Q: What does r2SCAN+rVV10 give for a single gallium atom on the (111) face of copper?
A: The closest Cu separation at the energetically most favourable adsorption site is 2.46 Å, the vertical adatom height in the most favourable adsorption site, referenced to the clean surface's outermost atom is 1.95 Å, the Bader charge in the most favourable adsorption site is 0.31 e, the absolute Hirshfeld spin moment of the adatom at its most stable site is 0.00 Bohr magnetons and the E_hcp − E_fcc is 0.026 eV.